First-principles data

crystal, space group, case, functional, remark, result
L12 PdCu3, -, -2% [001] uniaxial strain, DFT (PBEsol), -, density of states within about 0.2 eV of the Fermi energy 0.378 states/eV per atom; Fermi velocity averaged over the Fermi surface 6.957 10⁵ m/s; elastic strain energy 1.521 meV/atom; uniaxial normal stress (compression negative) -1.796 GPa
Sc-Ni-Zn compound Sc3NiZn2, P-3m1, under 9 GPa pressure, DFT (PBEsol), -, density of states within about 0.2 eV of the Fermi energy 0.658 states/eV per atom
Nb-Ir-Al compound Nb2Ir5Al, Pmmm, -, DFT (PBEsol), -, density of states within about 0.2 eV of the Fermi energy 0.372 states/eV per atom
diarsenic tritelluride, R-3c, -, r2SCAN meta-GGA, -, density of states within about 0.2 eV of the Fermi energy 0.102 states/eV per atom
indium monobismuthide, P4/nmm, ε_biax = -1.2% in the (100) plane, MS0, doubtful, density of states within about 0.2 eV of the Fermi energy 0.239 states/eV per atom; Fermi velocity averaged over the Fermi surface 6.879 10⁵ m/s; elastic strain energy 1.614 meV/atom
Au-Al compound Au8Al, C2/m, -, TM, doubtful, density of states within about 0.2 eV of the Fermi energy 0.323 states/eV per atom
Y2MnCuSi4 (yttrium manganese copper silicide), Amm2, -, MS-B86bl, -, density of states within about 0.2 eV of the Fermi energy 0.457 states/eV per atom; spin polarization near the Fermi level -28.03 %; largest single-site spin moment (m_max) 2.135 Bohr magnetons
Sc-Cu-Pb compound ScCuPb, P-62m, ε_biax = +1.6% in the (10-10) plane, TASK, -, density of states within about 0.2 eV of the Fermi energy 0.168 states/eV per atom
ZrNb3N4 (zirconium niobium nitride), Pm-3m, -, DFT (PBEsol), -, density of states within about 0.2 eV of the Fermi energy 0.466 states/eV per atom
CeIrAl4Si2 (cerium iridium aluminum silicide), P4/mmm, -, r2SCAN meta-GGA, "doubtful: the average over energy may be far from the value at the Fermi level itself, and can even change the other way", density of states within about 0.2 eV of the Fermi energy 0.663 states/eV per atom
ScCr4C4 (scandium chromium carbide), I4/m, +1% [110] uniaxial strain, vdW-DF-cx, -, density of states within about 0.2 eV of the Fermi energy 0.768 states/eV per atom
Sr-Ca-Ag compound SrCa4Ag5, P4/mmm, ε_biax = +0.5% in the (001) plane, optB88-vdW, -, density of states within about 0.2 eV of the Fermi energy 0.703 states/eV per atom
La3Pt2N3P2, I4/mmm, -, HSE06 hybrid DFT, -, density of states within about 0.2 eV of the Fermi energy 0.208 states/eV per atom
MnP-type palladium monogermanide, Pnma, under 7.5 GPa pressure, optPBE-vdW, -, density of states within about 0.2 eV of the Fermi energy 0.248 states/eV per atom
Ag-Al compound Ag5Al4, Immm, "(010)-plane biaxial strain: +2.4%, cell clamped out of plane", LAK, -, density of states within about 0.2 eV of the Fermi energy 0.353 states/eV per atom
Hf4Si2CN, P-3m1, -, HSE06 hybrid DFT, -, density of states within about 0.2 eV of the Fermi energy 0.288 states/eV per atom; polycrystalline shear modulus in the Voigt-Reuss-Hill approximation 110.1 GPa; E_Hill 274.8 GPa; c11 289.8 GPa; c12 108.8 GPa; c13 129.3 GPa
Mn-Co-Pt-Ni compound Mn2CoPt2Ni, P4mm, -, r2SCAN meta-GGA, not the ground state, density of states within about 0.2 eV of the Fermi energy 0.646 states/eV per atom; spin polarization near the Fermi level -54.50 %; polycrystalline shear modulus in the Voigt-Reuss-Hill approximation 75.39 GPa; E_Hill 198.8 GPa; c11 300.9 GPa; c12 98.19 GPa
CeCoSi (cerium cobalt silicide), P4/nmm, +1.5% [001] uniaxial strain, LDA (VWN), -, density of states within about 0.2 eV of the Fermi energy 2.893 states/eV per atom; largest single-site spin moment (m_max) 0.000 Bohr magnetons
Co-Ir-Zn compound CoIr2Zn, P4mm, -, r2SCAN meta-GGA, -, density of states within about 0.2 eV of the Fermi energy 0.795 states/eV per atom; Fermi velocity averaged over the Fermi surface 3.497 10⁵ m/s; spin polarization near the Fermi level -1.62 %; largest single-site spin moment (m_max) 1.783 Bohr magnetons
Lu-Ru-In compound Lu5Ru4In, P4/mmm, in the Sc5Ru4In lattice, r2SCAN meta-GGA, -, density of states within about 0.2 eV of the Fermi energy 0.518 states/eV per atom; polycrystalline shear modulus in the Voigt-Reuss-Hill approximation 68.98 GPa; E_Hill 182.8 GPa; c11 279.5 GPa; c12 131.4 GPa; c13 133.6 GPa
rutile-type tantalum(IV) oxide, -, ε_biax = -3.6% in the (110) plane, optB88-vdW, -, density of states within about 0.2 eV of the Fermi energy 0.330 states/eV per atom
Ta-W-Al compound Ta5W4Al, P4/mmm, -, DFT (PBEsol), -, density of states within about 0.2 eV of the Fermi energy 0.506 states/eV per atom; polycrystalline shear modulus in the Voigt-Reuss-Hill approximation 89.47 GPa; E_Hill 238.5 GPa; c11 362.6 GPa; c12 195.5 GPa; c13 164.3 GPa
Nb-W-Pt-Al compound NbW2Pt2Al4, C222, under 8 GPa pressure, optB86b-vdW, "doubtful: the average over energy may be far from the value at the Fermi level itself, and can even change the other way", density of states within about 0.2 eV of the Fermi energy 0.676 states/eV per atom
Sr2CoAsO6, I4/m, -, BLYP, not the ground state, density of states within about 0.2 eV of the Fermi energy 0.549 states/eV per atom; spin polarization near the Fermi level -76.60 %; largest single-site spin moment (m_max) 2.734 Bohr magnetons
Ba2CuO2F2, I4/mmm, under 4 GPa pressure, r2SCAN meta-GGA, -, density of states within about 0.2 eV of the Fermi energy 0.103 states/eV per atom
Y2WMoSi2C, Cm, +2% [001] uniaxial strain, SCAN, -, density of states within about 0.2 eV of the Fermi energy 0.241 states/eV per atom
vanadium(II) sulfide, Pnma, -0.8% [100] uniaxial strain, DFT-LDA, -, density of states within about 0.2 eV of the Fermi energy 0.935 states/eV per atom
HfNb2MoC4 (hafnium niobium molybdenum carbide), C2/m, -, MS-PBEl, -, density of states within about 0.2 eV of the Fermi energy 0.410 states/eV per atom
Cd3SeTe2, I4/mmm, -, WC, -, density of states within about 0.2 eV of the Fermi energy 0.382 states/eV per atom
Ta-Hf-Cr-Mo compound TaHf2Cr4Mo, Pmmm, in the TaNb2Cr4Mo lattice, LAK, -, density of states within about 0.2 eV of the Fermi energy 1.068 states/eV per atom
Sc-Rh-Ga compound ScRh4Ga3, Pmmm, -, MS-PBEl, -, density of states within about 0.2 eV of the Fermi energy 0.308 states/eV per atom
TiIrGe (titanium iridium germanide), P-62m, -, DFT (PBEsol), -, density of states within about 0.2 eV of the Fermi energy 0.722 states/eV per atom; polycrystalline shear modulus in the Voigt-Reuss-Hill approximation 91.19 GPa; E_Hill 239.7 GPa; relative energy E_rel (reference: Pnma structure) 17.74 meV/atom; VRH Poisson's ratio 0.315; polycrystalline P-wave velocity 5.405 km/s